* transition state of the gas-phase protolysis Pt(MeCp)(CH3)3 + N2H4 → Pt(NH2NH)(MeCp)(CH3)2 + CH4, singlet PES: ωB97X-D3(BJ) H-C distance (forming bond) 1.40 Å, H-C Mayer bond order (forming bond) 0.49
* gas-phase protolysis Ni(CH2CHCH2)Cp + HI → Ni(CH2CHCH2)I + CpH: ωB97X-D3(BJ) H-C distance (new bond in the second product) 1.11 Å, H-C Mayer bond order (new bond in the second product) 0.92
* the product complex of the gas-phase protolysis Ru(EtCp)2 + CH3OH → Ru(CH3O)(EtCp) + EtCpH, singlet; EtCpH: 1-ethylcyclopentadiene: ωB97X-D3(BJ) H-C distance (bond that the reaction forms) 1.10 Å, H-C Mayer bond order (bond that the reaction forms) 0.93
* the reactant complex of the gas-phase reaction Mo(MeCp)(CO)2(NO) + C6H5OH → Mo(OC6H5)(CO)2(NO) + MeCpH, singlet; second reactant: a molecular model of a phenolic hydroxyl; surface modeled: an oxidised carbon mask, or a resist; MeCpH: 1-methylcyclopentadiene: ωB97X-D3(BJ) H-C distance (bond that the reaction forms) 4.36 Å, H-C Mayer bond order (bond that the reaction forms) 0.00
* transition state of the gas-phase protolysis Pt(CH3)2(cod) + HI → Pt(CH3)(cod)I + CH4, singlet path; cod: 1,5-cyclooctadiene: ωB97X-D3(BJ) H-C distance (forming bond) 1.48 Å, H-C Mayer bond order (forming bond) 0.32
* transition state of the gas-phase reaction Hf(MeCp)2(CH3)2 + Si(OH)(NH2)3 → Hf(OSi(NH2)3)(MeCp)(CH3)2 + MeCpH, singlet path; second reactant: a molecular model of a silanol on nitride; surface modeled: silicon nitride; MeCpH: 1-methylcyclopentadiene: ωB97X-D3(BJ) H-C distance (forming bond) 1.40 Å, H-C Mayer bond order (forming bond) 0.49
* product complex of the gas-phase protolysis Ni(CH2CHCH2)Cp + HCOOH → Ni(HCOO)Cp + CH3CHCH2, multiplicity = 1: ωB97X-D3(BJ) H-C distance (bond that the reaction forms) 1.10 Å, H-C Mayer bond order (bond that the reaction forms) 0.95
* the transition state of the gas-phase protolysis Zn(C2H5)2 + CH3CH(CH3)OH → Zn(CH3CH(CH3)O)(C2H5) + C2H6, singlet path: ωB97X-D3(BJ) H-C distance (forming bond) 1.45 Å, H-C Mayer bond order (forming bond) 0.44
* transition state of the gas-phase silylation Pt(CH3)3Cp + SiH4 → Pt(SiH3)(CH3)3 + CpH, singlet PES: ωB97X-D3(BJ) H-C distance (forming bond) 1.53 Å, H-C Mayer bond order (forming bond) 0.39
* transition state of the gas-phase reaction Hf(MeCp)2(CH3)2 + Si(OH)2(OSiH3)2 → Hf(OSi(OH)(OSiH3)2)(MeCp)(CH3)2 + MeCpH, singlet path; second reactant: a molecular model of a geminal silanol; surface modeled: silica; MeCpH: 1-methylcyclopentadiene: ωB97X-D3(BJ) H-C distance (forming bond) 1.38 Å, H-C Mayer bond order (forming bond) 0.49
* gas-phase transition state en route from MoO2Br2 and HCHO to the addition product Mo(HCOO)(OH)Br2, 2-step reaction in the singlet state, step 1: ωB97X-D3(BJ) H-C distance (bond that the reaction breaks) 1.10 Å, H-C Mayer bond order (bond that the reaction breaks) 0.93, H-O distance (bond that the reaction forms) 2.25 Å, H-O Mayer bond order (bond that the reaction forms) 0.00, C-O distance (bond that the reaction forms) 3.16 Å, C-O Mayer bond order (bond that the reaction forms) 0.00
* the transition state of the gas-phase reaction Hf(CH3)2Cp2 + cyclo[NHSiH2NHSiH2] → Hf(cyclo[NSiH2NHSiH2])(CH3)Cp2 + CH4, singlet path; second reactant: a molecular model of a silazane ring of two Si; surface modeled: silicon nitride: ωB97X-D3(BJ) H-C distance (forming bond) 1.45 Å, H-C Mayer bond order (forming bond) 0.42
* product complex of the gas-phase protolysis Rh(C2H4)2Cp + N2H4 → Rh(NH2NH)(C2H4)2 + CpH, multiplicity = 1: ωB97X-D3(BJ) H-C distance (bond that the reaction forms) 1.10 Å, H-C Mayer bond order (bond that the reaction forms) 0.92
* the reactant complex of the gas-phase reaction Al(CH3CH(CH3)O)(CH3)2 + Si(OOH)(OSiH3)3 → Al(OOSi(OSiH3)3)(CH3CH(CH3)O)(CH3) + CH4, singlet; second reactant: a molecular model of a hydroperoxide; surface modeled: silica: ωB97X-D3(BJ) H-C distance (bond that the reaction forms) 2.52 Å, H-C Mayer bond order (bond that the reaction forms) 0.02
* reactant complex of the gas-phase reaction Ru(C2H5)Cp(CO)2 + Si(OH)(NH2)3 → Ru(OSi(NH2)3)(C2H5)(CO)2 + CpH, singlet; second reactant: a molecular model of a silanol on nitride; surface modeled: silicon nitride: ωB97X-D3(BJ) H-C distance (bond that the reaction forms) 2.67 Å, H-C Mayer bond order (bond that the reaction forms) 0.00
* reactant complex of the gas-phase reaction Al(CH3CH(CH3)O)(CH3)2 + SiH3NHSiH3 → Al(CH3CH(CH3)O)(N(SiH3)2)(CH3) + CH4, singlet; second reactant: a molecular model of an imide bridge; surface modeled: silicon nitride: ωB97X-D3(BJ) H-C distance (bond that the reaction forms) 3.12 Å, H-C Mayer bond order (bond that the reaction forms) 0.00
* the transition state of the gas-phase protolysis CoCp(CO)2 + HI → CoI(CO)2 + CpH, triplet path: ωB97X-D3(BJ) H-C distance (forming bond) 1.77 Å, H-C Mayer bond order (forming bond) 0.18
* the transition state of the gas-phase reaction CoCp(CO)2 + C6H5OH → Co(OC6H5)(CO)2 + CpH, singlet path; second reactant: a molecular model of a phenolic hydroxyl; surface modeled: an oxidised carbon mask, or a resist: ωB97X-D3(BJ) H-C distance (forming bond) 1.29 Å, H-C Mayer bond order (forming bond) 0.58
* intermediate of the gas-phase silylation Ru(EtCp)2 + SiH4 → Ru(EtCp)(SiH3) + EtCpH, singlet, whose only reacting bonds are the old Ru-C and the new Ru-Si; EtCpH: 1-ethylcyclopentadiene: ωB97X-D3(BJ) H-C distance (bond that the reaction forms) 2.67 Å, H-C Mayer bond order (bond that the reaction forms) 0.02
* transition state of the gas-phase reaction Hf(CH3)2Cp2 + C6H5OH → Hf(OC6H5)(CH3)Cp2 + CH4, singlet path; second reactant: a molecular model of a phenolic hydroxyl; surface modeled: an oxidised carbon mask, or a resist: ωB97X-D3(BJ) H-C distance (forming bond) 1.49 Å, H-C Mayer bond order (forming bond) 0.35
* the product complex of the gas-phase protolysis Ir(CH2CHCH2)(CO)3 + CH3OH → Ir(CH3O)(CO)3 + CH3CHCH2, singlet: ωB97X-D3(BJ) H-C distance (bond that the reaction forms) 1.10 Å, H-C Mayer bond order (bond that the reaction forms) 0.96
* transition state of the gas-phase protolysis Ru(dmpd)2 + HCl → Ru(dmpd)Cl + Hdmpd, singlet path, step 1 of 2; Hdmpd: 2,4-dimethyl-1,3-pentadiene, dmpd: 2,4-dimethylpentadienyl: ωB97X-D3(BJ) H-C distance (bond that the reaction forms) 1.41 Å, H-C Mayer bond order (bond that the reaction forms) 0.38
* transition state of the gas-phase silylation Ni(CH2CHCH2)Cp + SiH4 → Ni(SiH3)Cp + CH3CHCH2, triplet channel: ωB97X-D3(BJ) H-C distance (forming bond) 1.61 Å, H-C Mayer bond order (forming bond) 0.33
* the transition state of the gas-phase protolysis Mo(CH2CHCH2)Cp(CO)2 + HCl → MoCpCl(CO)2 + CH3CHCH2, singlet path, step 1 of 2: ωB97X-D3(BJ) H-C distance (bond that the reaction forms) 1.28 Å, H-C Mayer bond order (bond that the reaction forms) 0.51
* the gas-phase reaction Al(CH3CH(CH3)O)(CH3)2 + Si(OH)(OSiH3)3 → Al(OSi(OSiH3)3)(CH3CH(CH3)O)(CH3) + CH4, second reactant: a molecular model of a lone silanol; surface modeled: silica: ωB97X-D3(BJ) H-C distance (new bond in the second product) 1.10 Å, H-C Mayer bond order (new bond in the second product) 1.00
* reactant complex of the gas-phase reaction Ru(cyclo[CHCHCHCHN])(EtCp) + Si(OH)4 → Ru(cyclo[CHCHCHCHN])(OSi(OH)3) + EtCpH, singlet; second reactant: a molecular model of a silanol, in a model with no Si-H; surface modeled: silica; EtCpH: 1-ethylcyclopentadiene: ωB97X-D3(BJ) H-C distance (bond that the reaction forms) 2.61 Å, H-C Mayer bond order (bond that the reaction forms) 0.00
* transition state for Al(CH3)3 + Si(NH2)(OSiH3)3 → Al(NHSi(OSiH3)3)(CH3)2 + CH4 in the gas phase, singlet path; second reactant: a molecular model of an amino group on oxide; surface modeled: silicon oxynitride: ωB97X-D3(BJ) H-C distance (forming bond) 1.47 Å, H-C Mayer bond order (forming bond) 0.42